At the DFT (r2SCAN) level, a (001)-oriented PS4Sc5 surface (space group I4/m, No. 87) shows a surface energy σ of 0.7 J m⁻².

According to DFT (r2SCAN), a (031)-oriented B2Be6S surface (space group Immm, No. 71) has a surface energy σ of 1.1 J m⁻².

According to r²SCAN+rVV10, a (210)-oriented GeNbRh surface (space group Pnma, No. 62) has a surface energy σ of 2.3 J m⁻².

According to r²SCAN+rVV10, the (21-31) surface of Sb3AsO6 (space group R-3m) has a surface energy σ of 0.2 J m⁻².